With DFT-HSE06, we obtain for Zr$_3$Cu$_2$AuAl$_3$ (#189) an E$_{form}$ of -0.52 eV/atom.

Calculations on KRhF6 (R-3) (at 20 GPa) with MS0 yield a magnetic moment per atom of 0.25 Bohr magnetons per atom.

Calculations on CoCuAl$_2$ (#44) with DFT-r2SCAN yield an electronic density of states near the Fermi level (within about 0.2 eV) of 0.364 states/eV per atom, a ⟨v$_F$⟩ of 4.466 10⁵ m/s, an intraband plasma frequency ω$_p$ (isotropic average) of 4.483 eV and a ρ$_{0λ}$ averaged over transport directions of 13.47 10⁻¹⁶ Ω m².

Calculations on CGe$_8$Si$_3$ (#156) with DFT-HSE06 yield a V/N of 20.2 A^3/atom.

With DFT-PBEsol, we obtain for germanium dioxide (#61) (lattice parameters set to TiO$_2$ values) a frequency of the lowest Γ-point optical mode (negative values denote imaginary frequencies) of 119.8 cm^-1.

With DFT-r2SCAN, we obtain for ZrSnO$_4$ (#7) a ⟨d$_{NN}$⟩ (Sn site, 7-fold coordination) of 2.220 Å.

Calculations on NaCaP (#216) with MN15 yield a calculated minimum direct energy gap of 3.808 eV.

Calculations on HfVCSi (Pmn21) (on the lattice of HfTiCSi) with DFT-PBEsol yield an electronic density of states near the Fermi level (within about 0.2 eV) of 0.642 states/eV per atom.

Calculations on Ga$_2$NAs (#160) with DFT-PBEsol yield a 300 K lattice-scattering resistivity in the basal plane of 37.72 μΩ·cm, a phonon contribution to the c-axis resistivity at room temperature of 83.50 μΩ·cm, a total EPC strength λ of 0.262 and a conduction-electron mean free path at room temperature of 11.41 nm.

With RPA@r2SCAN, we obtain for HfZrMn2Fe2P4 (C222) an enthalpy of mixing ΔH$_{mix}$ from the I-4m2 end members ZrMnFeP$_2$ and HfMnFeP$_2$ of 3.805 meV/atom.

With DFT-HSE06, we obtain for Be$_2$GeSiP$_4$ (#82) a calculated minimum direct energy gap of 1.927 eV.

With DFT-HSE06, we obtain for Al$_6$P$_4$AsSb (#156) an electron effective mass m* of 0.36 mₑ.

With PET-OMat-S (machine-learned potential), we obtain for LiBeAs (#129) (+1.5% biaxial strain parallel to (100)) a direction-averaged lattice contribution to the thermal conductivity at room temperature of 6.108 W/mK, a 300 K lattice thermal conductivity (LTC) transverse to the c axis of 7.735 W/mK, a κ$_{ph}$ ∥ c at room temperature of 2.853 W/mK and a Tr(κ$_L$)/3 at room temperature with zero isotopic mass variance of 6.118 W/mK.

Calculations on AgAu$_2$InSb$_2$ (#115) with DFT-r2SCAN yield an electronic density of states near the Fermi level (within about 0.2 eV) of 0.316 states/eV per atom, an intraband plasma frequency ω$_p$ (isotropic average) of 4.441 eV, an intraband plasma frequency ω$_p$ (E ∥ ab) of 4.359 eV, a ħω_p,c of 4.601 eV, a ρ$_{0λ}$ averaged over transport directions of 19.61 10⁻¹⁶ Ω m² and a (ρλ)_ab of 19.66 10⁻¹⁶ Ω m².

Calculations on Al$_5$P$_2$AsN$_2$ (#119) (at a pressure of 3 GPa) with DFT-r2SCAN yield a dilatation ΔV/V of -2.400 %.

With DFT (LDA), we obtain for HfWSi (Fmmm) a calculated electronic band gap of 0.00 eV.

With DFT-PBEsol, we obtain for Al$_5$PAs$_3$Sb (#44) a V/N of 23.5 A^3/atom.

With DFT-PBEsol, we obtain for TaVWSi$_6$ (#42) a Debye temperature derived from elastic moduli of 622.3 K.

Calculations on Mg$_3$Sc$_2$Ru (#123) with DFT-PBEsol yield an elastic constant C$_{33}$ of 57.70 GPa, an elastic constant C$_{44}$ of 49.04 GPa, a Poisson's ratio ν$_H$ in the Hill approximation of 0.260, a longitudinal sound velocity v$_l$ (polycrystalline) of 5.377 km/s, an aggregate shear-wave velocity V$_S$ of 3.064 km/s and a Debye temperature derived from elastic moduli of 370.0 K.

With MACE-MPA-0 (machine-learned potential), we obtain for Sr$_2$HfSe$_4$ (#139) (lattice parameters set to Ba$_2$HfSe$_4$ values) (remark: without LO-TO splitting) a top zone-centre optical mode of 221 cm^-1.

Calculations on Hf3VP4 (P3m1) (on the lattice of Hf3TiP4) with DFT-r2SCAN yield an electronic density of states near the Fermi level (within about 0.2 eV) of 0.459 states/eV per atom, a DOS spin polarization near E$_F$ of 43.12 % and a highest spin moment of any atom of 1.754 Bohr magnetons.

Calculations on Ti$_6$InBi (#187) with MACE-MPA-0 (machine-learned potential) yield a V/N of 18.3 A^3/atom.

With DFT (LDA), we obtain for calcium hexafluorosilicate (#225) a total (electronic + ionic) dielectric constant of 4.3.

Calculations on magnesium selenide (#59) with DFT-HSE06 yield a calculated minimum direct energy gap of 3.622 eV. Measurements on MgSe (zinc blende, F-43m) find a band gap of 4.05 eV (300 K).

Calculations on CdZn$_6$S$_7$ (#160) with Stillinger-Weber (force field) yield a bulk modulus B of 77 GPa.

Calculations on sodium tantalate (#161) with DFT-PBEsol yield a direction-averaged lattice contribution to the thermal conductivity at room temperature of 3.458 W/mK, a κ$_{ph}$ ∥ c at room temperature of 3.630 W/mK and a Tr(κ$_L$)/3 at room temperature with zero isotopic mass variance of 3.460 W/mK.

With DFT-HSE06, we obtain for TiVInC (#186) a frequency of the lowest Γ-point optical mode (negative values denote imaginary frequencies) of 67.88 cm^-1.

Calculations on AuGaS2 (I-42d) with DFT-r2SCAN yield an E$_{form}$ of -0.46 eV/atom.

With r2SCAN+D3(BJ)-ATM, we obtain for Hg$_3$ZnS$_3$Te (#160) a calculated electronic band gap of 0.23 eV.

Calculations on RaAu$_2$I$_6$ (#139) with PET-MAD-S 1.6 (machine-learned potential) (remark: without LO-TO splitting) yield a top zone-centre optical mode of 180 cm^-1.

With DFT-r2SCAN, we obtain for BaAgBr$_6$ (#166) (remark: without LO-TO splitting) a top zone-centre optical mode of 183 cm^-1.

With DFT-PBEsol, we obtain for SnZrSi2O7 (C2) a frequency of the lowest Γ-point optical mode (negative values denote imaginary frequencies) of 47.72 cm^-1, an average electronic part of the relative permittivity of 4.236 and a mean long-wavelength refractive index of 2.058.